Calculated properties

Q: What does r2SCAN+rVV10 give for a (110)-oriented surface of Ba4Ge2Te3 in F-43m, No. 216 (remark: perhaps lowered by a distortion)?
A: The surface energy per unit area is 0.49 J/m^2.

Q: What does DFT (r2SCAN) give for a (110)-oriented surface of MnCoSi2 in P21, No. 4?
A: The surface energy per unit area is 1.90 J/m^2.

Task: estimate the DFT (r2SCAN) result for the (321) surface of Pt3In3Ge4 in Im-3m.
Answer: surface energy per unit area 0.77 J/m^2

Q: What does DFT (r2SCAN) give for the (105) surface of Fe3Ga2 in I4/mmm?
A: The surface energy per unit area is 1.59 J/m^2.

Task: estimate the DFT (r2SCAN) result for a (211)-oriented surface of Zr6AlGe in Fm-3m, No. 225.
Answer: surface energy per unit area 1.82 J/m^2

Q: What does DFT (r2SCAN) give for the (111) surface of Li5Ag4AuSc6In4O20 in C2/m (remark: may be polar)?
A: The surface energy per unit area is 1.18 J/m^2.

Task: estimate the r2SCAN+rVV10 result for a (10-17)-oriented surface of MgZrSb2 in R-3m, No. 166.
Answer: surface energy per unit area 0.73 J/m^2

Q: What does DFT (r2SCAN) give for a (011)-oriented surface of W4Te11SeO48 in P-1, No. 2 (remark: may be polar)?
A: The surface energy per unit area is 1.32 J/m^2.

Q: What does DFT (r2SCAN) give for a (110)-oriented surface of Ca3BN3 in P4/mmm, No. 123?
A: The surface energy per unit area is 0.69 J/m^2.

Q: What does DFT (r2SCAN) give for a (150)-oriented surface of TiGeSi in Cmcm, No. 63?
A: The surface energy per unit area is 1.32 J/m^2.

Q: What does DFT (r2SCAN) give for the (01-11) surface of Ir3CuGa6 in P3m1?
A: The surface energy per unit area is 1.15 J/m^2.

Task: estimate the DFT (r2SCAN) result for a (001)-oriented surface of Rb3AsSe4 in Pnma, No. 62.
Answer: surface energy per unit area 0.20 J/m^2

Task: estimate the r2SCAN+rVV10 result for the (110) surface of Hg2GeTe2Se2 in C2 (remark: may be polar).
Answer: surface energy per unit area 0.42 J/m^2

Q: What does DFT (r2SCAN) give for a (310)-oriented surface of Zr5Pt2In4 in Pnma, No. 62?
A: The surface energy per unit area is 1.61 J/m^2.

Q: What does DFT (r2SCAN) give for a (001)-oriented surface of ruthenium monosilicide (RuSi) in Pnma, No. 62?
A: The surface energy per unit area is 2.19 J/m^2.

Task: estimate the DFT (r2SCAN) result for a (001)-oriented surface of Ta3NbAs4 in Pmm2, No. 25.
Answer: surface energy per unit area 2.14 J/m^2